Formula, Symmetry, Theory, Enthalpy of formation [eV/atom]
L21 AlTaNi2, -, HSE06, -0.5
Heusler GaHfPd2, -, PBE, -0.7
PdK2Se10, No. 55, MS2, -0.4
delafossite InAgO2, No. 166, LAK, -1.4
LuLiF4, No. 88, PBE0, -3.9
Au2HfAl, Fm-3m, RPBE, -0.5
ZrCuCsS3, No. 63, SCAN, -1.5
K2Ca(CO3)2, R-3m, optB88-vdW, -2.2